Task: estimate the SevenNet-l3i5 (machine-learned potential) result for HfRuFeGa (F-43m).
Answer: shear modulus (VRH average) 32.12 GPa, aggregate Young's modulus Y (VRH) 89.68 GPa, stiffness matrix element C11 168.7 GPa, stiffness matrix element C12 131.5 GPa, stiffness matrix element C44 46.34 GPa and Poisson's ratio from the Hill-averaged bulk and shear moduli 0.396

Task: estimate the PET-OMat-S (machine-learned potential) result for tetragonal IrCoGe2 (P4/mmm, no. 123).
Answer: shear modulus (VRH average) 29.51 GPa, aggregate Young's modulus Y (VRH) 83.29 GPa, stiffness matrix element C11 248.7 GPa, stiffness matrix element C12 81.48 GPa, stiffness matrix element C13 133.5 GPa and stiffness matrix element C33 218.7 GPa

Task: estimate the PET-OMat-S (machine-learned potential) result for trigonal Ba2In6Sn (P-3m1, no. 164).
Answer: shear modulus (VRH average) 13.08 GPa, aggregate Young's modulus Y (VRH) 34.55 GPa, stiffness matrix element C11 51.40 GPa, stiffness matrix element C12 31.54 GPa, stiffness matrix element C13 17.90 GPa and stiffness matrix element C33 52.48 GPa

Task: estimate the PET-MAD-S 1.6 (machine-learned potential) result for tetragonal Ag2ZnAsS4 (I-4, no. 82).
Answer: shear modulus (VRH average) 11.06 GPa, aggregate Young's modulus Y (VRH) 31.16 GPa, stiffness matrix element C11 74.22 GPa, stiffness matrix element C12 55.02 GPa, stiffness matrix element C13 50.21 GPa and stiffness matrix element C33 60.65 GPa

Q: What does SevenNet-0 (machine-learned potential) give for orthorhombic IrNi2CuAl4 (Pmm2, no. 25) (remark: doubtful: it relaxed to a cell whose proportions differ from the given one's by over 8%)?
A: The shear modulus (VRH average) is 26.99 GPa, the aggregate Young's modulus Y (VRH) is 76.52 GPa and the Poisson's ratio from the Hill-averaged bulk and shear moduli is 0.417.

Task: estimate the MACE-MPA-0 (machine-learned potential) result for Ta3V2Pd (Cmmm).
Answer: shear modulus (VRH average) 59.05 GPa, aggregate Young's modulus Y (VRH) 160.3 GPa, highest Γ-point phonon frequency of the simulation cell 188.2 cm⁻¹, alloy formation enthalpy from the Cmmm parent compounds V5Pd and Ta5Pd -6.025 meV atom⁻¹, Poisson's ratio from the Hill-averaged bulk and shear moduli 0.357 and longitudinal wave velocity of the polycrystalline aggregate 4.533 km s⁻¹

Task: estimate the PET-OMAD-S (machine-learned potential) result for Ba4Mg4Al3Ga (I4mm).
Answer: shear modulus (VRH average) 11.99 GPa, aggregate Young's modulus Y (VRH) 30.81 GPa, highest Γ-point phonon frequency of the simulation cell 232.4 cm⁻¹, alloy formation enthalpy from the P4/nmm parent compounds BaMgGa and BaMgAl 1.54 meV atom⁻¹, Poisson's ratio from the Hill-averaged bulk and shear moduli 0.285 and longitudinal wave velocity of the polycrystalline aggregate 3.334 km s⁻¹

Task: estimate the PET-OMAD-S+D3(BJ) (machine-learned potential) result for tetragonal MgHgPbSiP4 (I-4, no. 82).
Answer: shear modulus (VRH average) 26.37 GPa, aggregate Young's modulus Y (VRH) 70.29 GPa, stiffness matrix element C11 90.79 GPa, stiffness matrix element C12 58.65 GPa, stiffness matrix element C13 59.42 GPa and stiffness matrix element C33 94.36 GPa